DFT results

V_GaH_3 complex near the Al2SiO5/GaN(0001) interface, 3.5 Å into the GaN from interface 1, the Ga face, (0001), of GaN against Al2SiO5
functional: HSE
remark: one site in one model; its depth differs with its charge
net magnetic moment (spin only) in charge state +6: 0.00 μ_B

MoSi2 (space group No. 139), (001) cleavage with Ta replacing Mo atoms at the fracture plane, C11b structure, 2.44 Ta per nm² or 1 per 4 primitive cells of the plane, neutral cell, cut between atomic planes 1.33 Å apart, with Si outermost on both sides
functional: r²SCAN
normal traction T_n at rigid opening δ = 0.25 Å: 26.9 GPa
normal traction T_n at rigid opening δ = 0.45 Å: 33.9 GPa
normal traction T_n at rigid opening δ = 0.58 Å: 34.8 GPa
normal traction T_n at rigid opening δ = 0.65 Å: 34.6 GPa
normal traction T_n at rigid opening δ = 0.9 Å: 31.3 GPa
normal traction T_n at rigid opening δ = 1.4 Å: 18.9 GPa